Simulation summary

Calculations on V_O near the interface of orthorhombic Hf0.5Zr0.5O2 with its (100) face on amorphous SiO2 (3.0 Å into orthorhombic Hf0.5Zr0.5O2 from interface 2, site bonded to 2 Hf + 1 Zr) with DFT-r2SCAN (remark: one site in one model; not converged with the cell's size; the same calculation in HSE06 missed its lab check) yield an effective correlation energy U (negative for negative-U behavior), charge state +1 of 0.43 eV.
Calculations on V_O near the Al2O3/Si(001) interface (depth 6.7 Å in a-Al2O3 from interface 1, top Si(001) face/Al2O3, site bound to 3 Al) with TASK (remark: one site in one model; includes a wider rearrangement of the stack; not converged with the cell's size; a lower structure may be missing; the same calculation in HSE06 missed its lab check) yield an effective correlation energy U (negative for negative-U behavior), charge state +1 of 0.10 eV.
Calculations on O vacancy in the vicinity of the a-InGaZnO4/a-Al2O3 interface (distance to interface 1 = 1.5 Å, in a-InGaZnO4, nearest neighbors 1 × Ga, 2 × In) with HISS (remark: one site in one model; a nearby site is lower; a lower state of another sort isn't counted; the carrier is trapped on other atoms nearby; a lower structure may be missing; the same calculation in HSE06 missed its lab check) yield an effective correlation energy U (negative for negative-U behavior), charge state +1 of -0.28 eV.
Calculations on H interstitial near the Si(001) interface with HfO2 (0.9 Å into the Si from interface 1, the upper (001) face of Si against HfO2, bonded to 1 O at charge +1, bonded to 1 Si at charge -1) with DFT-r2SCAN (remark: one site in one model; its depth differs with its charge; the same calculation in HSE06 missed its lab check) yield an effective correlation energy U (negative for negative-U behavior), charge state 0 of -1.59 eV.
Calculations on interstitial molecular O2 in amorphous In-Ga-Zn-O with In:Ga:Zn of 2:1:3 (mean over sites next to voids) with HSE06 (relaxed in HSE06) (remark: a learned potential made the glass; not checked against measurements, and a related check on crystals missed) yield an effective correlation energy U of 0.13 eV.
Calculations on a substitutional nitrogen impurity (N_O) in amorphous In-Ga-Zn-O of composition In:Ga:Zn = 1:1:4 (at an O site with original bond lengths of 1.87, 1.92 and 1.93 Å (Zn–O) and 2.24 Å (In–O)) with DFT-r2SCAN (remark: a learned potential made the glass; not checked against measurements, and a related check on crystals missed; a single hole may be bound too weakly; one site in one model; in a larger cell the conduction band may take its electrons) yield an effective correlation energy U of 0.33 eV.
Calculations on O interstitial in amorphous In-Zn-O (In:Zn = 2:1) (at a site where it rests at charge 0 as a peroxide ion, with O bonded to In at 2.18 Å, In at 2.28 Å, In at 2.38 Å, In at 2.59 Å, and O bonded to In at 2.23 Å, In at 2.33 Å, In at 2.49 Å) with DD-PBE0 (remark: a learned potential made the glass; not checked against measurements, and a related check on crystals missed; a single hole may be bound too weakly; one site in one model; a lower form of another sort isn't counted) yield an effective correlation energy U of -0.79 eV.
With DD-PBE0, we obtain for nitrogen substituting for oxygen in amorphous indium gallium oxide with In:Ga = 1:1 (O site, original bond lengths 1.81 Å (Ga), 2.05 Å (In), 2.21 Å (In)) (remark: a learned potential made the glass; not checked against measurements, and a related check on crystals missed; a single hole may be bound too weakly; one site in one model) an effective correlation energy U of -0.14 eV.
With HISS, we obtain for C on Si's site near the interface of nitrided SiO2 on the polar faces of 4H-SiC (5.8 Å into the 4H-SiC from interface 1, the Si face, (0001), of 4H-SiC against nitrided SiO2, at a site bonded to 4 C) (remark: one site in one model; the same calculation in HSE06 missed its lab check) an effective correlation energy U (negative for negative-U behavior), charge state +1 of 0.58 eV, an effective correlation energy U (negative for negative-U behavior), charge state 0 of 3.55 eV and an effective correlation energy U (negative for negative-U behavior), charge state -1 of 0.04 eV.
Calculations on interstitial O in amorphous In-Ga-Zn-O with an In:Ga:Zn atomic ratio of 2:3:1 (site with a peroxo group for q = 0, binding Ga (1.97 Å) and two In (2.33, 2.58 Å) through one O, and two In (2.29, 2.43 Å) through the other) with DFT-r2SCAN (remark: a learned potential made the glass; not checked against measurements, and a related check on crystals missed; a single hole may be bound too weakly; one site in one model) yield an effective correlation energy U of -0.34 eV.
Calculations on a missing O atom near the SiO2-on-Si3N4 interface (within a-SiO2, 1.5 Å beyond interface 1, first shell of 2 Si) with DFT-r2SCAN (remark: one site in one model; includes a wider rearrangement of the stack; the carrier is trapped on other atoms nearby; not converged with the cell's size; the same calculation in HSE06 missed its lab check) yield an effective correlation energy U (negative for negative-U behavior), charge state +1 of -1.84 eV.
With DD-PBE0, we obtain for interstitial molecular O2 in amorphous In-Ga-Zn-O with In:Ga:Zn of 3:1:1 (void-adjacent site where it sits as triplet O2 in charge state 0, neither O bonded to a metal) (remark: a learned potential made the glass; not checked against measurements, and a related check on crystals missed; one site in one model) an effective correlation energy U of 0.57 eV.
With DFT-r2SCAN, we obtain for hydrogen interstitial near the heterointerface of an amorphous SiO2 film on amorphous InGaZnO4 (host a-InGaZnO4, depth from interface 2: 1.9 Å, bonded neighbors: 1 O at q = +1, 1 O at q = -1) (remark: one site in one model; the H stays a proton, with its electrons on the stack's own atoms; the same calculation in HSE06 missed its lab check) an effective correlation energy U (negative for negative-U behavior), charge state 0 of -1.90 eV.
With DFT-HSE06, we obtain for self-trapped holes (a peroxide at charge +2) in amorphous In-Ga-Zn oxide (In:Ga:Zn = 1:1:2) (on atoms within a few Å of an O site at the top of the valence band, originally bonded to Zn at 1.88 Å, Zn at 1.90 Å, Zn at 1.91 Å) (remark: a learned potential made the glass; not checked against measurements, and a related check on crystals missed; a single hole may be bound too weakly; one site in one model; includes a lasting rearrangement of the glass) an effective correlation energy U of -0.14 eV.
With HISS, we obtain for interstitial O in amorphous In-Ga-Zn-O with an In:Ga:Zn atomic ratio of 1:3:2 (site with a peroxo group for q = 0, binding Ga (1.87 Å) and two Zn (2.06, 2.44 Å) through one O, and two Zn (1.94, 1.99 Å) through the other) (remark: a learned potential made the glass; not checked against measurements, and a related check on crystals missed; a single hole may be bound too weakly; one site in one model) an effective correlation energy U of -1.72 eV.
Calculations on a peroxide O-O bond arising from self-trapping of holes (net charge +2) in the amorphous Ga2O3 network (in the few-Å vicinity of a VBM O atom, initially threefold coordinated by Ga (1.81, 1.90, 1.94 Å)) with DD-PBE0 (remark: a learned potential made the glass; not checked against measurements, and a related check on crystals missed; a single hole may be bound too weakly; one site in one model; includes a lasting rearrangement of the glass) yield an effective correlation energy U of -0.22 eV.